DFT results

Formula  System  Functional  Remark  Vertical (0 → -1) level relative to the valence band maximum of 4H-SiC [eV]  Ionic relaxation energy in charge state -1 after a vertical transition from charge state 0 [eV]  Configuration coordinate displacement ΔQ for the 0/-1 transition [amu^½ Å]
near-interfacial B atom occupying one Si site in a stack of SiO₂ on the polar planes of 4H-SiC  1.5 Å into the amorphous SiO2 from interface 2, the C face, (000-1), of 4H-SiC against SiO2, at a site bonded to 1 C + 3 O  hybrid DFT (HSE06)  one site in one model; this method missed its lab check; includes rebonding  2.46  1.34  2.5